Simulation summary

At the PET-OMAD-S (machine-learned potential) level, Br4Cs2I2Tc [I4/mmm] (remark: without LO-TO splitting) shows a highest-frequency Γ mode without LO–TO splitting of 220 cm⁻¹.

At the r2SCAN+D3(BJ) level, In3Ga21Te10Br2S12 [P31m] (middle pair) (remark: doubtful: it includes the strain energy of another functional's geometry) shows a defect pairing energy (negative when pairing is favourable) of 0.188 eV.

According to HISS, the (100) surface of AgZn2GaO4 [I-42m] (4.8 Å film) (remark: doubtful: it includes the strain energy of another functional's geometry) has a γ_surf of 1.30 J/m^2.

At the DFT-PBEsol level, a neutral vacancy on the Ga sublattice (VGa) (site 1 of 2) in Ga3Mg [I4/mmm] (36 atoms per supercell) shows a D(E) averaged from about 0.4 eV below to about 0.4 eV above EF of 0.383 states/eV per atom.

According to DFT (LDA), Ga2In2SSe2Te [Pm] has an electron effective mass m* of 0.11 m₀.

At the DFT-PBEsol level, a neutral vacancy on the W sublattice (VW) in LiO8W2Yb [P2/c] (48-atom host supercell, chemical potentials taken from the elemental phases) (remark: doubtful) shows a ΔEf of 12.16 eV.

According to optB88-vdW, ClHf2Pd2Te7 [Cm] (distant dopant pair) (remark: doubtful: it includes the strain energy of another functional's geometry) has a defect pairing energy (negative when pairing is favourable) of -0.452 eV.

According to DFT (r2SCAN), Co4Hf3Nb2V3 [I4/mmm] (remark: doubtful: it relaxed to a cell whose proportions differ from the given one's by over 8%) has a magnetization M of 0.60 μ_B/atom.

At the DFT (r2SCAN) level, a (100)-oriented Hf2Si2Ta surface [P4/mbm] (slab thickness = 13.6 Å) shows a γ_surf of 2.81 J/m^2.

At the DFT-PBEsol level, Au5Cu3In [Imm2] shows a D(E) averaged from about 0.4 eV below to about 0.4 eV above EF of 0.316 states/eV per atom, a frequency of the highest optical mode at Γ in the computed cell of 177.6 cm⁻¹ and a mixing energy relative to Cu8In and Au8In in the I4/mmm structure of -21.34 meV atom⁻¹.

According to r2SCAN+SOC, Ag at the Cu position (AgCu) in CuTe4Y5 [I4/m] (1 of 4 replaced) has a D(E) averaged from about 0.4 eV below to about 0.4 eV above EF of 0.515 states/eV per atom.

According to DFT-PBEsol, Cd4O5Zn [R3m] has a unit cell dimension a of 3.478 Å, a lattice constant c of 43.48 Å, a density ρ of 6.509 g/cm³, a mean NN distance of 2.114 Å and a closest atom–atom distance of 1.936 Å.

At the DFT-PBEsol level, HfNiPd [I4mm] shows a D(E) averaged from about 0.2 eV below to about 0.2 eV above EF of 0.697 states/eV per atom and a ⟨vF⟩ of 3.601 10⁵ m/s.

At the LAK level, lithium borocarbide [P-6m2] shows a V/N of 7.8 Å^3/atom.

According to vdW-DF-cx, a (100)-oriented MoRu surface [C2] (slab thickness = 10.5 Å) (remark: doubtful: it includes the strain energy of another functional's geometry) has a γ_surf of 3.35 J/m^2.

At the DFT (r2SCAN) level, a (010)-oriented F5Rb2Ti surface [Immm] (slab thickness = 9.5 Å) shows a workfunction of 2.50 eV.

According to r2SCAN+SOC, GaIr2Ti [I4/mmm] has a D(E) averaged from about 0.2 eV below to about 0.2 eV above EF of 0.253 states/eV per atom and a ⟨vF⟩ of 7.279 10⁵ m/s.

According to mTASK, a sheet of S6Sn2Zr [P-31m] (2-layer slab) has a CBM depth below vacuum of 5.35 eV.

According to r2SCAN+rVV10, Se at the S position (SeS) (site 3 of 3) in GeS5Sc6 [C2/m] (1 of 20 replaced) has a D(E) averaged from about 0.4 eV below to about 0.4 eV above EF of 0.436 states/eV per atom.

According to vdW-DF2, Cl substituting for O (5-fold site) in perovskite YTiO3 [Pnma] (1 in 24) (remark: doubtful: it includes the strain energy of another functional's geometry) has an energy of substitution of 4.99 eV.

At the r2SCAN+rVV10 level, niobium pentoxide [P2_1/m] (remark: doubtful) shows an electron effective mass m* of 1.04 m₀. As measured, Nb2O5 (phase not stated) has an electron mass of 3 m_e (density-of-states).

According to N12, neutral antisite Se on the Cu sublattice (SeCu) in CuGePSe [R3m] (28 atoms per supercell) has a D(E) averaged from about 0.4 eV below to about 0.4 eV above EF of 0.319 states/eV per atom.

At the r2SCAN+D3(BJ)+SOC level, a neutral vacancy on the Ta sublattice (VTa) in Pt4Ta [C2/m] (in the platinum-rich limit, using a cell of 30 atoms) (remark: doubtful: it includes the strain energy of another functional's geometry) shows a ΔEf of 2.00 eV.

According to DFT-PBEsol, a (001)-oriented Al6Fe5 surface [Immm] (slab thickness = 17.7 Å) has a γ_surf of 2.14 J/m^2.

According to HSE06+D3(BJ), a neutral Hf vacancy (next to 3 S and 3 Se) in Hf2VS3Se3 [P1] (36-atom cell) has a D(E) averaged from about 0.4 eV below to about 0.4 eV above EF of 0.113 states/eV per atom, a total spin moment per cell of 0.001 μ_B and a maximum site-projected spin moment of 1.059 μ_B.

At the PET-OMat-S (machine-learned potential) level, CsInP2Zn [C2/m] shows a lowest zone-centre optic mode frequency (negative when imaginary) of 38.00 cm⁻¹.

At the hybrid DFT (HSE06) level, a (11-20)-oriented C2InSiZr4 surface [P-6m2] (slab thickness = 6.6 Å) shows a computed bandgap of 0.00 eV.

At the DFT (r2SCAN) level, W at the Hf position (WHf) in AsHf2P [R-3m] (1 of 32 replaced) shows an energy of substitution of 3.08 eV.

At the DFT (r2SCAN) level, the (100) surface of CaMg5La2 [I4/mmm] (12.4 Å film) shows a mean NN distance of 3.218 Å, a z_max − z_min of the slab's atomic positions of 11.01 Å and a closest atom–atom distance of 3.102 Å.

According to HISS, Si at the As position (SiAs) in AsBa4ClSe2 [P2/m] (1 of 4 replaced) has a computed largest energy gap near the Fermi level of 0.790 eV, a computed energy gap between occupied and unoccupied states of 0.790 eV, a total spin moment per cell of 1 μ_B and a maximum site-projected spin moment of 0.560 μ_B.

According to DFT (r2SCAN), a (010)-oriented gadolinium niobate surface [P2/c] (slab thickness = 10.9 Å) has a maximum site-projected spin moment of 6.928 μ_B.

At the HSE06+D3(BJ) level, a sheet of BiMgZn [C2/m] (1-layer-thick film) shows a D(E) averaged from about 0.2 eV below to about 0.2 eV above EF of 0.150 states/eV per atom.